First-principles data

Compound  Space group  System  Functional  Remark  Result
krypton–palladium neutral-atom pair in isolation  -  classical trajectories on the repulsive branch of the lowest potential curve found, at the stated c.m. energy  scalar-relativistic PBE0  not checked against measurements  σm at 100 eV 4.62 Å²; σm at 300 eV 3.00 Å²; σm at 1000 eV 1.69 Å²; σm at 3000 eV 0.880 Å²
amorphous Y2Si2O7  -  reaction Si-O + H2O → Si-OH + H-O of one molecule with one Si-O bond, lowest found in a search over such bonds  PBE0-D3(BJ) on r2SCAN+rVV10 geometries  the same calculation in r2SCAN+rVV10 missed its lab check on reaction energies; a learned potential made the glass; the search is unsure in glasses with a metal  reaction energy relative to the gas-phase molecule and the pristine glass (negative = exothermic) -0.96 eV
hydrogenated amorphous silicon nitride (SiN:H) with 20% H (modelled as Si44N62H26)  -  one NH3 molecule  transition-state theory on r2SCAN on r2SCAN+rVV10 geometries  not checked against measurements; the glass is a bond-switching model; for the intact gas, which may also react with the glass; uncertain by an order of magnitude or more; a real film may be far more permeable; in some cells a lower path may be missing  log10 of the permeability coefficient in mol/(m·s·Pa) at infinite dilution and 200 °C, median over 5 simulation cells -39.0; log10 of the permeability coefficient in mol/(m·s·Pa) at infinite dilution and 400 °C, median over 5 simulation cells -32.3
HfO2  Pca21  Al on Hf's site, charge +1, spin 1, about C1 symmetry, nucleus: O with 1 Al at 1.95 Å and 2 Hf at 2.05 to 2.20 Å, 2.42 Å from the atom with the most spin  DD-PBE0 on HSE06 geometries  a lower, rearranged state exists; the electron may be partly the host's own  isotropic ¹⁷O hyperfine constant A_iso -14.7 MHz; electron–nuclear dipolar coupling constant T for ¹⁷O (A∥ = A_iso + 2T) -10.1 MHz; nuclear quadrupole coupling constant of ¹⁷O -1.93 MHz; Voronoi atomic spin population ρ 0.166 electrons
hexagonal Mg2Ga  P-62c, no. 190  r²SCAN geometry  LAK  -  Fermi velocity averaged over the Fermi surface 7.36 ×10⁵ m/s
single Mo adatom on H-terminated Si(110) (one H per surface Si atom)  -  allowing chemical reaction with the surface  r2SCAN+rVV10  this method missed its lab check; it reacts with the surface, and a lower structure may well be missing  adatom binding energy Eb, free-atom reference (positive = bound) 2.95 eV
amorphous-phase InGaZnO4  -  Ga atom (neighbours O at 1.83, 1.83, 1.86 and 1.89 Å; nearest metal Zn at 2.92 Å; 4.07 Å from the defect) at interstitial H (charge 0; as H on metal; nearest metals Zn at 1.8 Å, Zn at 2.7 Å, Ga at 3.0 Å, Ga at 3.3 Å and Ga at 3.3 Å)  r²SCAN  a learned potential made the glass; this method's Ga and In couplings were 30 to 70% too small in two measured radicals; the isotropic part lacks core polarization; this form is never the stable one in HSE06  ⁶⁹Ga isotropic hyperfine coupling constant 5.8 MHz; gallium-69 principal hyperfine value of least magnitude 1.5 MHz; gallium-69 principal hyperfine parameter A of intermediate magnitude 2.6 MHz; largest-magnitude principal value of the ⁶⁹Ga hyperfine tensor 13.4 MHz
aqueous conversion of [Hg(NH3)(OH)(H2O)2]⁺ (distorted seesaw, singlet) to [Hg(NH3)(OH)(H2O)]⁺ (T-shaped, singlet)  -  balanced with H2O(l)  PBE0-D3(BJ)/SMD//B3LYP-D4 with no outer waters  not checked against measurements  standard Gibbs energy change at 25 °C -6.0 kJ mol⁻¹
gas-phase dissociative electron capture by Ga(allyl) producing allyl⁻ and a free Ga atom  -  -  PBE0-D3(BJ)//ωB97X-D3(BJ)  not checked against measurements  0 K thermochemical threshold energy 1.83 eV
H⁻ formation from gaseous TaH5 by electron-induced ion-pair dissociation, leaving TaH4⁺  -  -  r2SCAN-D4//ωB97X-D3(BJ)  not checked against measurements  0 K thermochemical threshold energy 9.90 eV
SiF4* → SiF3* + F* on Mo(321) precovered with 16.2 Si/nm²  -  simulation cell of 1.11 nm² in the surface plane  optB88-vdW//rev-vdW-DF2  the same calculation in rev-vdW-DF2 missed its lab check on clean surfaces' barriers; the clean surface's value is doubtful; it binds differently on the clean surface  transition-state destabilization relative to the clean surface, both energies referenced to the gas (positive = less stable) 1.03 eV
vanadium–yttrium neutral-atom pair in isolation  -  lowest state identified, spin-unrestricted SCF  scalar-relativistic CCSD(T)  unlike r2SCAN's  excess of α over β electrons at an interatomic distance of 0.45 Å 2; excess of α over β electrons at an interatomic distance of 1.2 Å 2; excess of α over β electrons at an interatomic distance of 1.3 Å 2; excess of α over β electrons at an interatomic distance of 1.4 Å 2; excess of α over β electrons at an interatomic distance of 1.5 Å 2; excess of α over β electrons at an interatomic distance of 1.6 Å 2
CH2F2 adsorbed on α-cristobalite SiO2(101) with a mixed termination of 2.4 trimethylsiloxy and 2.4 OH nm⁻²  -  molecularly adsorbed at 0.61 per nm²  RPBE-D3//r2SCAN+rVV10  not checked against measurements; one of several forms of this termination  binding energy to the surface (negative if bound) -0.33 eV
reaction Al(C2H5)3* → Al(C2H5)2* + C2H5* on Al/Ni-terminated NiAl(110) precovered with 1.8 (Cp) per nm²  -  simulation cell of 1.64 nm² in the surface plane  r2SCAN+rVV10//rev-vdW-DF2  the same calculation in rev-vdW-DF2 missed its lab check on clean surfaces' barriers; only an estimate, as no saddle converged  forward activation barrier from the adsorbed reactant 0.38 eV; transition-state energy referenced to the vapour-phase reactant -0.96 eV
gaseous TiF3(NH2)  -  name: amidotrifluorotitanium  binary-encounter-Bethe (BEB) theory on Hartree-Fock orbitals with an ωB97M-V threshold  not checked against measurements; Hartree-Fock's electronic state may differ from DFT's  electron-impact TICS at 100 eV 7.78 Å²; electron-impact TICS at 200 eV 7.10 Å²; electron-impact TICS at 500 eV 4.67 Å²; electron-impact TICS at 1000 eV 2.97 Å²
gas-phase dissociative electron attachment e⁻ + SnHEt2 → SnHEt + C2H5⁻  -  -  CCSD(T)//ωB97X-D3(BJ)  not checked against measurements  0 K thermochemical threshold energy 1.78 eV